DFT results

Calculations on CoMnO3 in R-3 with HSE06 hybrid DFT yield a calculated widest band gap in the vicinity of the Fermi level of 2.212 eV, a calculated energy separation between the highest filled and lowest empty states of 2.212 eV and a maximum atom-resolved spin moment of 2.715 μB.
Calculations on Ti substituting for Cu in Cu3N in Pm-3m (1 in 24) with SOGGA yield a calculated energy separation between the highest filled and lowest empty states of 0.000 eV.
Calculations on the (100) surface of LiFeCl4 in I-4 (11.1 Å film) with DFT (PBEsol) yield a surface energy γ of 0.07 J m⁻².
Calculations on a Ga-for-Al substitution (site 8 of 15) in Co₄Al₁₃ in Pnnm, #58 (substitution level 1/78) with SOGGA11 yield an average DOS within approximately ±0.4 eV of the Fermi level of 0.310 states/eV per atom.
Calculations on the Au₈Sn (001) surface in I4/mmm, #139 (8.2 Å slab) with r2SCAN meta-GGA yield a calculated band gap E_g of 0.00 eV.
With HSE06 hybrid DFT, we obtain for the Pd₂Te₃ (101̄1) surface in R3̄c, #167 (8.6 Å slab) a calculated band gap E_g of 0.00 eV.
With r2SCAN meta-GGA, we obtain for ordered Ba₀.₅Sr₀.₅Te in R3̄m, #166 a volume per atom of 40.8 Å^3/atom.
Calculations on the (110) surface of AuAgCu2 in Pmmm (8.8 Å film) with r²SCAN+SOC yield a surface energy γ of 1.17 J m⁻².